Computed values

[r²SCAN on HSE06 geometries] diamond (C), Mg_C-Si_C associate, charge -1, spin 1/2, about Cs symmetry, nucleus: C with 4 C at 1.51 to 1.55 Å, 4.41 Å from the atom with the most spin, mean of 2 alike (remark: in a test radical the isotropic part was over 25% off the all-electron value): isotropic ¹³C hyperfine coupling constant = 14.4 MHz, b(¹³C) (where A∥ = a + 2b) = 1.02 MHz
[PBEsol on r²SCAN+rVV10 geometries] a free-standing (101) film of 8 cation layers cut from polar orthorhombic (Pca21) HfO2, polar axis c, at +3% biaxial strain, with 1 × (OH⁻ added on the positive face and H⁺ added on the negative face) per 39 Å² cell (remark: not checked against measurements; the bare film is only metastable): formation energy per pair of surface charges from the clean film and H2O (negative when energetically favoured) = -2.549 eV